Formula & Space group & System & Theory & Remark & Result \\
\hline
single Os adatom on clean AlN(10$\bar{1}$0) & - & - & transition-state theory on r2SCAN+rVV10 & this method missed its lab check on barriers; assumes that the spin changes freely along the path; functionals disagree on its spin & single-path hopping rate in the second most favorable direction at 25 °C 9.8e-10 s⁻¹; single-path hopping rate in the second most favorable direction at 100 °C 2.4e-05 s⁻¹; single-path hopping rate in the second most favorable direction at 250 °C 2.5 s⁻¹; single-path hopping rate in the second most favorable direction at 400 °C 1500 s⁻¹ \\
amorphous Ga2O3 & - & O atom (bonded to 3 Ga; 2.74 Å from the defect) at interstitial H (charge -1; as H on metal; nearest metals Ga at 1.7 Å, Ga at 1.9 Å, Ga at 2.8 Å, Ga at 3.2 Å and Ga at 3.3 Å) & LAK on r2SCAN geometries & such values missed their lab check; a learned potential made the glass; usually not the lowest form at this charge & ¹⁷O NMR quadrupolar coupling parameter C_Q 6.23 MHz \\
monoclinic ZrO$_2$($\bar{1}$11) hydroxylated to 4.5 bridged OH groups/nm² & - & C atom (bonded to 2 H, C and I) of intact adsorbed EtI, surface concentration Γ = 0.75 nm⁻² & r2SCAN ΔSCF on r2SCAN+rVV10 geometries & its lab check passed, but had no case like this & binding energy E$_b$ of the carbon 1s level with respect to the vacuum level of the surface without adsorbates (calibrated to one measured line) 290.67 eV \\
amorphous indium gallium zinc oxide with an atomic ratio of In:Ga:Zn = 10:1:1 & - & In atom (bonded to 6 O; 3.99 Å from the defect) at an O vacancy (charge +2; the missing O was bonded to 2 In and 1 Zn; nearest metals In at 2.4 Å, Zn at 2.5 Å, In at 2.6 Å, In at 3.3 Å and In at 3.6 Å) & DFT-r2SCAN & not checked against measurements; a learned potential made the glass; the structure isn't a minimum in HSE06; includes a lasting rearrangement of the glass; without the cell's charged background, about 0.2 eV higher per unit of positive charge; with the core hole its sign may differ & initial-state In 1s core-level shift (CLS) from the mean In binding energy in the defect-free film 0.33 eV; In 1s binding energy shift without final-state effects, relative to the same atom in the absence of the defect 0.12 eV \\
β-Si$_3$N$_4$ (0001) slab with 6.0 surface NH$_2$ and 6.0 surface NH per square nanometer & - & etch step (*N)2(*NH)SiF + HF(g) + H2O(g) → (*N)(*NH)SiF2 + *NH + H2O(g) (HF breaking the Si-N back bond (to *N), with H2O as the proton's relay), 1.50 nm² surface cell & r2SCAN+rVV10 & not checked against measurements & joint adsorption energy of both molecules prior to reaction, with negative values for bound states -1.44 eV; net reaction energy including product desorption, relative to the separated reactants 0.02 eV; reaction energy ΔE = E(separated products) − E(separated reactants), best site found -0.34 eV; final-state energy before desorption, relative to the separated reactants -0.47 eV \\
P3̅m1 HfS$_2$ with Re at 6.2×10²⁰ cm⁻³ on 4.17% of Hf sites & - & bulk layered compound, periodic impurities in the neutral charge state, lattice vectors from r2SCAN+rVV10 before doping, SOC off & LAK on r2SCAN+rVV10 geometries & not checked against measurements & band-center energy of the second-lowest Re d level in the minority-spin conduction band, referenced to the VBM 2.22 eV; bottom of the second-lowest minority-spin Re d level in the conduction band above the valence band edge 2.17 eV; upper limit of the second-lowest minority-spin rhenium d level inside the conduction band, above the VBM 2.40 eV; filling of the second-lowest minority-channel Re d resonance in the conduction band 0.0 %; Re weight of the second-lowest minority-spin Re d state in the conduction band 28 % \\
interstitial carbon near the 4H-SiC(11$\bar{2}$0)/SiO$_2$ interface & - & 1.3 Å into the amorphous SiO2 from interface 2, bonded to 1 C + 1 H + 1 O + 1 Si at charge +2, bonded to 1 O + 2 Si at charge -2 & DFT-r2SCAN & one site in one model; the defect moves or rebonds away from this site; the same calculation in HSE06 missed its lab check & effective correlation energy U_eff at charge state +1 -0.76 eV \\
gallium nitride & - & substitutional Sn on the Ga site paired with substitutional Sc on the Ga site, charge +1, atom: Sn with 4 N at 2.03 to 2.05 Å, part of the defect & DFT-r2SCAN & - & Sn Bader charge q (ground state) 1.99 e \\
silicon & - & Te at a substitutional site paired with Te at a substitutional site, charge +1, spin 1/2, about C3v symmetry, nucleus: Si with 4 Si at 2.35 to 2.36 Å, 5.73 Å from the atom with the most spin, mean of 6 alike & DFT-HSE06 & probably depends on the cell's size & net spin within the atom's Voronoi cell 0.006 electrons; integrated s spin density inside the atomic PAW sphere 0.002 electrons; p-orbital spin population in the atom's PAW sphere 0.001 electrons \\
SnO2 (P42/mnm) with I on 3.12% of the O sites (1.7×10²¹ cm⁻³) & - & periodic array of neutral dopants, at the undoped r2SCAN lattice, site symmetry m, no spin-orbit coupling & HSE06 on r2SCAN geometries & not checked against measurements; the host is distorted throughout the cell; another form is close in energy, and other methods may prefer it & E$_F$ − E$_{CBM}$ of the pure host at equal electron concentration with a homogeneous compensating background charge 1.672 eV \\
HfZrO4 & Pc & N on O's site next to Ta on Hf's site, an ordered alloy, in its lowest form at each charge & DFT-HSE06 & the supercell may bias an open shell's anisotropy; not checked against measurements & ε(-1/-2) − E$_{VBM}$ at ΔV/V = -1.5% (hydrostatic) 5.253 eV; ε(-1/-2) − E$_{VBM}$ at ΔV/V = +1.5% (hydrostatic) 5.105 eV; defect level E(-1/-2) − E$_v$, (001) biaxial strain of -2% 5.212 eV; defect level E(-1/-2) − E$_v$, (001) biaxial strain of +2% 5.078 eV; defect level E(-1/-2) − E$_v$, uniaxially stressed along [100] to -1% strain 5.188 eV; defect level E(-1/-2) − E$_v$, uniaxially stressed along [100] to +1% strain 5.163 eV \\
aluminum arsenide & - & H interstitial paired with substitutional O on the As site, charge +2, Cs symmetry, local vibrational mode: the 4th highest of 7 & DFT-r2SCAN & - & H→D isotope shift of the defect's harmonic vibrational frequency -6.5 1/cm; ν(H)/ν(D) (harmonic, H → D at the defect) 1.014; change in harmonic vibrational frequency upon ¹⁸O labeling of the ¹⁶O atom of the defect -18.0 1/cm \\